Calculated properties

Task: estimate the HSE06 result for a substitutional rhenium impurity at the hafnium site in monoclinic hafnia [P2_1/c] (global-minimum configuration found for each charge state) (remark: the supercell may bias an open shell's anisotropy; not checked against measurements).
Answer: thermodynamic transition level ε(+1/0) relative to the valence band maximum at a hydrostatic volumetric strain of -1.5% 3.056 eV, thermodynamic transition level ε(+1/0) relative to the valence band maximum at a hydrostatic volumetric strain of +1.5% 2.866 eV, defect level E(+1/0) − Ev, (001) biaxial strain of -2% 3.067 eV, defect level E(+1/0) − Ev, (001) biaxial strain of +2% 2.906 eV, ε(+1/0) − E_VBM under [100] uniaxial stress at -1% strain 3.014 eV and ε(+1/0) − E_VBM under [100] uniaxial stress at +1% strain 2.893 eV

Task: estimate the HSE06 result for a defect pair of the oxygen interstitial and the hydrogen interstitial in 4H-silicon carbide (global-minimum configuration found for each charge state) (remark: not checked against measurements).
Answer: thermodynamic transition level ε(+1/-1) relative to the valence band maximum at a hydrostatic volumetric strain of -1.5% 2.433 eV, thermodynamic transition level ε(+1/-1) relative to the valence band maximum at a hydrostatic volumetric strain of +1.5% 2.405 eV, defect level E(+1/-1) − Ev, (001) biaxial strain of +2% 2.263 eV, (+1/-1) charge transition level above the VBM at -1% strain under uniaxial stress along [100], most favorable defect orientation 2.346 eV and (+1/-1) charge transition level above the VBM at +1% strain under uniaxial stress along [100], most favorable defect orientation 2.364 eV

Q: What does HSE06 give for Al on N's site in wurtzite AlN [P63mc] (in its lowest form at each charge) (remark: not checked against measurements)?
A: The thermodynamic transition level ε(+1/0) relative to the valence band maximum at a hydrostatic volumetric strain of -1.5% is 3.595 eV, the thermodynamic transition level ε(+1/0) relative to the valence band maximum at a hydrostatic volumetric strain of +1.5% is 3.513 eV, the defect level E(+1/0) − Ev, (001) biaxial strain of -2% is 3.583 eV, the (+1/0) charge transition level above the VBM at -1% strain under uniaxial stress along [100], most favorable defect orientation is 3.567 eV and the (+1/0) charge transition level above the VBM at +1% strain under uniaxial stress along [100], most favorable defect orientation is 3.537 eV.